Computed values

gas-phase ligand exchange Rh(C2H4)2(acac) + SiH2Cl2 → Rh(C2H4)2Cl + SiH2ClOC(CH3)(CHC(CH3)(O)), acac: acetylacetonate
functional: transition-state theory with Eckart tunneling on ωB97M-V//ωB97X-D3(BJ)
remark: not checked against measurements
log10 k_HPL at 100 °C (k in cm³/molecule/s): -23.7
log10 k_HPL at 200 °C (k in cm³/molecule/s): -22.0
log10 k_HPL at 300 °C (k in cm³/molecule/s): -20.8
log10 k_HPL at 400 °C (k in cm³/molecule/s): -19.9